First-principles data

When neutral Ir on the Nb site (site 1 of 2) in Nb<sub>2</sub>Mo<sub>4</sub>IrAl (Pm) (relative to the pure elements, supercell of 32 atoms) is calculated with PET-OMAD-S (machine-learned potential), the formation energy E<sub>f</sub> is 0.05 eV.
We ran r2SCAN-L on a neutral vanadium interstitial in VSiC<sub>2</sub> (P3m1) (relative to the pure elements, supercell of 48 atoms) (remark: doubtful: it includes the strain energy of another functional's geometry) and found that its formation energy E<sub>f</sub> is 1.12 eV.